Computed values

Ba2TiPbO6 (P4/mmm) by GGA-PBEsol (remark: without LO-TO splitting) → ω_max(Γ) 696 cm^-1
monoclinic Ba2Cu2Cd2Te5 (C2/m, No. 12) by GGA-PBEsol (remark: without LO-TO splitting) → ω_max(Γ) 164 cm^-1
orthorhombic Hf2FePb (Cmcm, No. 63) by MACE-MPA-0 (machine-learned potential) (remark: without LO-TO splitting) → ω_max(Γ) 154 cm^-1
WMoS3Se, ultrathin sheet, uniaxial strain of -1% in the sheet plane, transverse to the shortest primitive vector by PET-OMat-S (machine-learned potential) (remark: without LO-TO splitting) → ω_max(Γ) 431 cm^-1
monoclinic K2HgCl4 (C2/m, No. 12) by r²SCAN (remark: without LO-TO splitting) → ω_max(Γ) 261 cm^-1
LaV2O6 (C2/m) by SevenNet-0 (machine-learned potential) (remark: doubtful: it relaxed to a cell whose proportions differ from the given one's by over 8%; without LO-TO splitting) → ω_max(Γ) 886 cm^-1
monoclinic CuNb2O6 (C2/m, No. 12) by GGA-PBEsol (remark: not the ground state; without LO-TO splitting) → ω_max(Γ) 840 cm^-1
monoclinic Mn4Bi3 (C2/m, No. 12) by GGA-PBEsol (remark: without LO-TO splitting) → ω_max(Γ) 247 cm^-1
rhombohedral BaAg2Ga (R-3m, No. 166) by PET-OMAD-S (machine-learned potential) (remark: without LO-TO splitting) → ω_max(Γ) 162 cm^-1
orthorhombic VCrB4 (Pmma, No. 51) by GGA-PBEsol (remark: without LO-TO splitting) → ω_max(Γ) 963 cm^-1
NaInAs (C2/m) by MACE-MPA-0 (machine-learned potential) (remark: without LO-TO splitting) → ω_max(Γ) 183 cm^-1
MgIn2HfO6 (R-3) by GGA-PBEsol (remark: without LO-TO splitting) → ω_max(Γ) 689 cm^-1
triclinic C5H6N2S5 (P-1, No. 2) by rVV10 (remark: without LO-TO splitting) → ω_max(Γ) 3223 cm^-1
tetragonal BaPtSi3 (I4mm, No. 107), (001)-plane biaxial strain: -3% by PET-OMAD-S (machine-learned potential) (remark: without LO-TO splitting) → ω_max(Γ) 350 cm^-1
Zr3MnAl3Si2 (P-62m) by SevenNet-l3i5 (machine-learned potential) (remark: without LO-TO splitting) → ω_max(Γ) 346 cm^-1
Co2AuSn (P4/mmm), +2% biaxial strain in the (100) plane by r²SCAN (remark: doubtful; without LO-TO splitting) → ω_max(Γ) 208 cm^-1